First-principles data

Crystal	Space group	System	Theory	Result
Ca4PdO6	R-3c	at 600 K	r²SCAN	lattice heat conductivity 2.3 W/(m·K); isotopically pure κph 2.3 W/(m·K); lattice contribution to the thermal conductivity with 100 nm grains 2.1 W/(m·K); lattice thermal diffusivity 0.75 mm²/s; CV/V 3.09 MJ/(m³ K); heat-capacity-weighted anharmonic linewidth (% of frequency) 4.8
Sr2PtRuO6	#12	-	r²SCAN	average self-force constant of Sr 105 N/m; average self-force constant of Pt 429 N/m; average self-force constant of Ru 489 N/m; average self-force constant of O 195 N/m
La4Te3S4	#12	-	r2SCAN and r2SCAN+rVV10	high-frequency dielectric constant 6.75; refractive index 2.60; birefringence Δn 0.273; sub-bandgap reflectance 0.197; αe 55.3 Å³ per formula unit; highest polar LO phonon frequency 301 cm-1
CuBe2	#227	-	r²SCAN	critical temperature Tc (Coulomb pseudopotential μ* = 0.10) 0.00 K; critical temperature Tc (Coulomb pseudopotential μ* = 0.16) 0.00 K